DFT results

- AgGa(SeO4)2 (space group No. 12), at 300 K: DFT (r2SCAN) median phonon MFP for thermal transport 1.9 nm